Calculated properties

Pd2Al3 in P-3m1, No. 164, D5₁₃ structure, (10-11)[-12-10] shear, all other stress components relaxed; r2SCAN (remark: the indices depend on the axes' setting, which may be turned 180° about c from the usual one); d(Pd–Al) of the most stretched bond at shear strain γ = 17.5%: 2.787 Å; d(Pd–Al) of the most stretched bond at shear strain γ = 21%: 2.839 Å